Simulation summary

* magnesium aluminum oxide spinel (Fd3̄m), Pd(Al): HSE06 shortest Pd–O separation, defect charge +1 1.97 Å, distance of the Pd atom from the lattice site, charge +1 0.01 Å, shortest Pd–O separation, defect charge 0 2.01 Å, distance of the Pd atom from the lattice site, charge 0 0.00 Å, shortest Pd–O separation, defect charge -1 2.16 Å, distance of the Pd atom from the lattice site, charge -1 0.00 Å
* gas-phase dissociative ionization e⁻ + Sb(SMe)3 → Sb(SMe)2 + SMe⁺ (rearranged) + 2 e⁻: PBE0-D3(BJ)//ωB97X-D3(BJ) (remark: not checked against measurements) thermochemical threshold at 0 K 10.44 eV